{"compound": "PtIn4", "space_group": "Im-3m", "method": "PET-OMat-S (machine-learned potential)", "lowest zone-centre optic mode frequency (negative when imaginary) [1/cm]": -68.57}
{"compound": "Co2 Ge2 U1", "space_group": "I4/mmm, No. 139", "system": "under biaxial strain of +0.8% in the (001) plane", "method": "SevenNet-l3i5 (machine-learned potential)", "lowest zone-centre optic mode frequency (negative when imaginary) [1/cm]": 54.60}
{"compound": "Y5NiS4", "space_group": "I4/m", "method": "MACE-MPA-0 (machine-learned potential)", "lowest zone-centre optic mode frequency (negative when imaginary) [1/cm]": 94.70}
{"compound": "Cs1 H2 O8 P2 Sc1", "space_group": "P21/c, No. 14", "system": "+1.5% uniaxial strain parallel to [100]", "method": "r2SCAN+D3(BJ)", "lowest zone-centre optic mode frequency (negative when imaginary) [1/cm]": 37.40, "orientationally averaged electronic relative permittivity εr,∞": 2.739, "n_avg (long-wavelength limit, mean over directions)": 1.655}
{"compound": "Hg3 S2 Se1", "space_group": "P-4m2, No. 115", "method": "MACE-MPA-0 (machine-learned potential)", "lowest zone-centre optic mode frequency (negative when imaginary) [1/cm]": 12.32}
{"compound": "Ag3 Co3 Cu1 Rh1", "space_group": "P-4m2, No. 115", "method": "PET-OMat-S (machine-learned potential)", "lowest zone-centre optic mode frequency (negative when imaginary) [1/cm]": 80.75}
{"compound": "RuCo2CuAl4", "space_group": "R-3m", "method": "MACE-MPA-0 (machine-learned potential)", "lowest zone-centre optic mode frequency (negative when imaginary) [1/cm]": 108.9}
{"compound": "Ba2 O6 Ru1 Sr1", "space_group": "Fm-3m, No. 225", "method": "PET-OMat-S (machine-learned potential)", "lowest zone-centre optic mode frequency (negative when imaginary) [1/cm]": -97.16}
{"compound": "Ni7Au2", "space_group": "P-62m", "method": "DFT (r2SCAN)", "lowest zone-centre optic mode frequency (negative when imaginary) [1/cm]": 43.19}
{"compound": "Br4 Cu1 Sr1", "space_group": "I4/mcm, No. 140", "method": "SevenNet-0 (machine-learned potential)", "lowest zone-centre optic mode frequency (negative when imaginary) [1/cm]": 34.27}
{"compound": "La2Mo2Al2C", "space_group": "C2/m", "method": "MACE-MPA-0 (machine-learned potential)", "lowest zone-centre optic mode frequency (negative when imaginary) [1/cm]": 91.41}
{"compound": "C14H20CuF12N2O2", "space_group": "P2/c", "method": "rVV10", "lowest zone-centre optic mode frequency (negative when imaginary) [1/cm]": 15.75}